## Yb2Si2O7 in C2/m
r2SCAN results
energy to release solid SiO2: 0.34 eV per formula unit of SiO₂

## Ra2SiO4 in No. 62
r2SCAN results
energy to release solid SiO2: 2.92 eV per formula unit of SiO₂